DFT results

Within ωB97X-D3(BJ), gaseous Te(SMe)2⁺ (doublet, cation of: bis(methanethiolato)tellurium) is found to have a zero point energy (ZPE) of 2.156 eV.
Within PBEsol + transition-state theory with r²SCAN vibrations, the point defect V<sub>Ti</sub> in Si1 Ti1 [Pnma, No. 62] (remark: the same calculation in r2SCAN missed its lab check on diffusion in compounds) is found to have a log10(D<sub>defect</sub>,a / cm² s⁻¹) at 300 °C of -31.5.
A Si dangling bond (backed by three Si, a model of the Pb1 centre) with added F near the interface of nitrided SiO2 on Si(001) (0.6 Å into the Si from interface 2) was studied in HISS (remark: one site in one model; the site was built around H, so may be tight; a lower structure may be missing; not checked against measurements), where its passivation reaction energy ΔE<sub>r</sub> (products minus reactants, F<sub>2</sub> molecules as the atom reservoir, E<sub>F</sub> at mid-gap of Si) equals -5.14 eV and its energy of the passivation reaction consuming HF and liberating 1/2 H<sub>2</sub>, for a Fermi level in the middle of the Si gap (negative values exothermic) equals -2.10 eV.
Within r2SCAN meta-GGA, cation-codoped polar orthorhombic ZrO<sub>2</sub> containing Sc (3.12% of cation sites) and Nb (3.12% of cation sites) (zero stress, single Zr<sub>30</sub>ScNbO<sub>64</sub> SQS, homogeneous polarization switching via Pbcm, O ions crossing the cation planes) (remark: not checked against measurements) is found to have a transition-state energy for polarization switching, relative to the initial polar state of 140.6 meV per formula unit, an energy of the switched state relative to the initial state, with the dopant sites unchanged of -0.3 meV per formula unit and a spontaneous polarization P<sub>s</sub> (half the switched charge along c) of 68.2 μC/cm2.
the aqueous equilibrium [FeCl3(H2O)3] ⇌ [FeCl3(OH)]⁻ + 2 H2O + H⁺ was studied in r²SCAN-D4/SMD//B3LYP-D4 with no outer waters and a literature proton hydration energy (remark: the same calculation in ωB97M-V/SMD missed its lab check; the method's mean absolute error on like measurements is 4.0 log units), where its −log K<sub>a</sub> at 25 °C equals -1.7.
Within DFT (PBEsol), Ru at the coincidence interface of Cu(111) with N-terminated WC-type TaN(0001) (one solute atom per 0.66 nm², matched at 4:3 surface cells, rotated by 30°, TaN strained by -0.6% and -0.6%) (remark: not checked against measurements; an idealized interface, with no sites tried inside the TaN) is found to have an impurity segregation energy from substitutional solution in bulk copper, energetically most favourable site (negative if bound) of -0.31 eV.
Within scalar-relativistic r²SCAN, an isolated neutral He–Kr atom pair (lowest-energy electronic solution found, head-on encounter, energy as E<sub>CM</sub>) (remark: this method missed its lab check on noble gases' repulsion below 80 eV) is found to have a turning-point distance for a collision energy of 1000 eV of 0.2414 Å and a turning-point distance for a collision energy of 3000 eV of 0.1377 Å.
Within scalar-relativistic r²SCAN, an isolated neutral Se–Hg atom pair (energetically lowest electronic state obtained) is found to have an energy of the HOMO with the atoms 2.4 Å apart of -5.60 eV.
an added fluorine atom in amorphous Ru<sub>50</sub>Ta<sub>50</sub> (average over simulation cells, lowest-energy site half occupied, in equilibrium with F<sub>2</sub> treated as an ideal gas) was studied in PBEsol on rescaled r²SCAN geometries (remark: not checked against measurements; a learned potential made the glass), where its log₁₀(p/bar) of the gas at 25 °C equals -53.6, its log₁₀(p/bar) of the gas at 100 °C equals -41.0 and its log₁₀(p/bar) of the gas at 400 °C equals -19.0.
the gas-phase insertion SiCl4 + SiF2 → SiCl3SiClF2 was studied in transition-state theory with Eckart tunneling on r²SCAN-D4//ωB97X-D3(BJ) (remark: the same calculation in ωB97M-V missed its lab check on rates; may be far slower at low pressure), where its log10(k<sub>∞</sub>/cm³ molecule⁻¹ s⁻¹) at 100 °C equals -21.4, its log10(k<sub>∞</sub>/cm³ molecule⁻¹ s⁻¹) at 200 °C equals -19.9, its log10(k<sub>∞</sub>/cm³ molecule⁻¹ s⁻¹) at 300 °C equals -18.9 and its log10(k<sub>∞</sub>/cm³ molecule⁻¹ s⁻¹) at 400 °C equals -18.1.
Within ωB97M(2)//PBE0-D3(BJ), the gas-phase reaction Ti(MeCp)Me3 → Ti(MeCp)Me2 + Me is found to have an enthalpy of bond dissociation at 298 K of 243.0 kJ/mol.
The reaction [C6H5N]H* + Mo(NtBu)2(NMe2)2 → [C6H5N]Mo(NtBu)2(NMe2)* + HNMe2 (Mo(NtBu)2(NMe2)2 = bis(tert-butylimido)bis(dimethylamido)molybdenum) at a full inhibitor layer of aniline (bound by aniline + OH* → C6H6N* + H2O; 4.5 per nm²), less one molecule per cell, on amorphous Al2O3 with 7.2 OH per nm² (1.11 nm² cell, gas at 10 Pa) was studied in transition-state theory on rev-vdW-DF2//r²SCAN+rVV10 (remark: not checked against measurements; crowded by its periodic images; one patch of a glass that a learned potential made; the slab has a lower form; with estimated vibrations), where its log10 of the site-normalised net rate (s⁻¹) at 150 °C, parallel reactions not considered equals -31.9, its log10 of the site-normalised net rate (s⁻¹) at 250 °C, parallel reactions not considered equals -26.9 and its log10 of the site-normalised net rate (s⁻¹) at 350 °C, parallel reactions not considered equals -23.5.
Within r2SCAN meta-GGA, an O atom (of a hydroxyl; neighbours Ga at 1.94 Å (which has 4 O), Zn at 2.06 Å (4 O), In at 2.57 Å (6 O); H at 0.970 Å; 0.97 Å from the defect) at interstitial H (charge -1; as a hydroxyl; nearest metals Ga at 2.5 Å, Zn at 2.7 Å, In at 2.8 Å, Ga at 3.4 Å and Zn at 3.6 Å) in amorphous oxide with a metal composition of In:Ga:Zn = 1:1:4 (remark: such values missed their lab check; a learned potential made the glass; metals trap two of the electrons, and in HSE06 such forms are almost never as stable as charge +1; includes a lasting rearrangement of the glass) is found to have a nuclear quadrupole coupling constant C_Q of ¹⁷O of -6.23 MHz and an EFG asymmetry parameter η of 0.28.
Within RPBE ΔSCF on r²SCAN+rVV10 geometries, a surface Mo atom (bonded to O and 10 Mo, and to In of the adsorbate; 1.1 Å below the adsorbate-free surface's top heavy atom) beside reacted InMe3 (split into CH3In (on Mo) and 2 × CH3 (on Mo)) on (110) surface of molybdenum with a 2×1 superstructure of oxygen in threefold hollows at half-monolayer coverage (adsorbate coverage of 0.89 per nm²) (remark: its lab check passed, but had no case like this; other products may be lower) is found to have a Mo 3d5/2 binding energy (referenced to the Fermi level, calibrated to one measured line) of 227.99 eV and a ΔBE(Mo 3d5/2) vs. the substrate peak of 0.10 eV.
Within rev-vdW-DF2 with HSE06 band edges, the point defect Er<sub>Ga</sub> in zinc-blende GaAs (μ<sub>i</sub> = μ<sub>i</sub>(pure element) for every species) (remark: the guest's 4f shell is frozen; not checked against measurements) is found to have a formation energy (E<sub>F</sub> = E<sub>g</sub>/2) of -0.01 eV and a ground-state defect charge for E<sub>F</sub> − E<sub>V</sub> = E<sub>g</sub>/2 of 0.00 e.
Hf_Al at the unstable stacking fault along the 1/6[11-2] slip path on (111) in Al [Fm-3m, No. 225] was studied in RPBE on r²SCAN geometries (remark: not checked against measurements), where its segregation energy at the site closest to the fault plane (negative = bound) equals -0.111 eV.
F4 Zr1 [P2<sub>1</sub>/c, No. 14] was studied in rev-vdW-DF2, where its nearest-neighbour F-F distance equals 2.348 Å and its closest F-Zr contact equals 2.039 Å.
Within DFT (PBEsol), Si on the Co site at the Σ11 (113)[1-10] symmetric tilt grain boundary of fluorite-structured CoSi<sub>2</sub> (1.07 at/nm² of solute) (remark: not checked against measurements; the solute's site lies off the boundary plane) is found to have a segregation energy relative to the equivalent site in bulk CoSi<sub>2</sub> (negative if bound), most stable site of 0.02 eV.
the gas-phase dissociative electron attachment e⁻ + Sn(OAc)2 → Sn(OAc) + OAc⁻ was studied in ωB97M-V//ωB97X-D3(BJ) (remark: not checked against measurements), where its thermochemical reaction threshold ΔE(0 K) equals 1.03 eV.
An O atom (neighbours Ga at 1.83 Å (which has 4 O), Ga at 1.88 Å (4 O), Zn at 2.07 Å (5 O); 3.77 Å from the defect) at an O vacancy (charge 0; the missing O was bonded to 1 In, 2 Ga and 1 Zn; nearest metals Zn at 1.5 Å, Ga at 1.7 Å, Ga at 2.3 Å, In at 2.4 Å and Ga at 3.7 Å) in InGaZnO<sub>4</sub> (amorphous, low density, 5.53 g/cm³) (broadening of 1 eV, energy axis shifted so the ZnO peak matches experiment) was studied in LAK with a full core hole on r²SCAN geometries (remark: such values missed their lab check; a learned potential made the glass), where its onset energy of the oxygen K-edge NEXAFS spectrum at the 0.25 Mb level equals 532.13 eV, its centre of gravity of the oxygen K-edge X-ray absorption spectrum over 528–548 eV equals 538.32 eV, its O K-edge NEXAFS peak position (1st of 2) equals 535.0 eV and its energy of the 2nd of 2 peaks in the O K-edge XANES equals 539.9 eV.
the gas-phase dissociative ionization e⁻ + LaBr3 → LaBr2⁺ + Br + 2 e⁻ was studied in ωB97M-V//ωB97X-D3(BJ) (remark: not checked against measurements), where its thermochemical reaction threshold ΔE(0 K) equals 10.58 eV.
the reaction Rh(acac)(CO)2* → Rh(acac)(CO)* + CO* on Rh(111) precovered with 10.2 H per nm² (1.57 nm² cell, acac: acetylacetonate) was studied in harmonic transition-state theory on r²SCAN+rVV10//rev-vdW-DF2 (remark: the same calculation in rev-vdW-DF2 missed its lab check on clean surfaces' barriers; the slab's lower magnetic state isn't used; may be too fast, as any rise to the separated fragments isn't counted), where its log10(k<sub>f</sub>/s⁻¹) at 200 °C equals 10.2, its log10(k<sub>f</sub>/s⁻¹) at 300 °C equals 10.8, its log10(k<sub>f</sub>/s⁻¹) at 400 °C equals 11.1 and its decadic logarithm of the reactive sticking coefficient at 300 °C in the absence of blocking by the layer equals 0.0.
the HI adsorbate on Cu(111) was studied in r²SCAN+rVV10//rev-vdW-DF2 (remark: the same calculation in rev-vdW-DF2 missed its lab check), where its chemisorption or physisorption energy (negative if bound) equals -0.46 eV.
The reaction AsH3(g) → AsH2* + H* (dissociative adsorption; AsH2 goes to the Si adatom and H to the Si rest atom) at an adatom and the nearest rest atom (bare Si and bare Si) on clean Si(111)-2×2 with adatoms (1.54 nm² cell) was studied in HSE06-D3(BJ)//r²SCAN+rVV10 (remark: r2SCAN+rVV10 missed its lab check on barriers), where its E<sub>a</sub> from the adsorbed state equals 0.03 eV, its ΔE‡ measured from the infinitely separated reactants equals -0.43 eV and its reverse reaction barrier equals 1.85 eV.